Computed values

Within DD-r²SCANH with spin-orbit coupling, PdK₃F₅ in Pnma is found to have an E_g^dir − E_g (DD-r2SCANH) of 0.09 eV.
Within DD-r²SCANH with spin-orbit coupling, K₂TeS₂ in Imm2 is found to have an E_g^dir − E_g (DD-r2SCANH) of 0.06 eV.
Within DD-r²SCANH with spin-orbit coupling, LiGaGeS4 in I-4 is found to have an E_g^dir − E_g (DD-r2SCANH) of 0.20 eV.
ZnLiRbS₂ in I4̄m2 was studied in DD-r²SCANH with spin-orbit coupling, where its E_g^dir − E_g (DD-r2SCANH) equals 0.00 eV.
Within DD-r²SCANH with spin-orbit coupling, chalcopyrite copper aluminium disulphide is found to have an E_g^dir − E_g (DD-r2SCANH) of 0.00 eV.
Within DD-r²SCANH with spin-orbit coupling, ordered TlBr₀.₅Cl₀.₅ in R3̄m is found to have an E_g^dir − E_g (DD-r2SCANH) of 0.00 eV.
Pb₂LiBr₅ in I4/mcm was studied in DD-r²SCANH with spin-orbit coupling, where its E_g^dir − E_g (DD-r2SCANH) equals 0.00 eV.
ZrCaLi₂Se₄ in C2 was studied in DD-r²SCANH with spin-orbit coupling, where its E_g^dir − E_g (DD-r2SCANH) equals 0.07 eV.
TaNa₅O₅ in C2/c was studied in DD-r²SCANH with spin-orbit coupling, where its E_g^dir − E_g (DD-r2SCANH) equals 0.00 eV.
Zn₂Ba₃As₂O₂ in R3̄m was studied in DD-r²SCANH with spin-orbit coupling, where its E_g^dir − E_g (DD-r2SCANH) equals 0.03 eV.
Within DD-r²SCANH with spin-orbit coupling, Ga₂MgGe₂O₈ in Cmce is found to have an E_g^dir − E_g (DD-r2SCANH) of 0.04 eV.
sodium tetrafluoroantimonate(III) in P2/c was studied in DD-r²SCANH with spin-orbit coupling, where its E_g^dir − E_g (DD-r2SCANH) equals 0.00 eV.